Simulation summary

Ta2VC2Si (I4mm) by MACE-MPA-0 (machine-learned potential) -> elastic constant C44 59.74 GPa, Poisson's ratio (Hill average) 0.324, longitudinal speed of sound in a polycrystal 5.772 km/s, transverse speed of sound in a polycrystal 2.948 km/s, elastic Debye temperature 418.1 K
orthorhombic Zr₃Nb₃Ir₂ (Pmm2, No. 25), on the lattice of Ti3Nb3Ir2 by r²SCAN -> mean distance to the nearest neighbour 2.590 Å, mean distance from the Zr site to its 14 nearest neighbours 2.949 Å